ωB97M-V/SMD//B3LYP-D4 with no outer waters gives aqueous [In(CH2N5)(CH3N5)(OH)(H2O)3]⁺ (octahedral, singlet, ligand bound by 2 ring N, protonated at ring N; ligand, in any protonation state: 5-aminotetrazolate) a lowest Wiberg bond order from In to the ligand's ring N of 0.36, a highest Wiberg bond order from In to the ligand's ring N of 0.41, an In–hydroxido Wiberg BO of 0.56, a lowest In–OH2 Wiberg bond index of 0.26 and a largest In–O(water) Wiberg bond index of 0.28.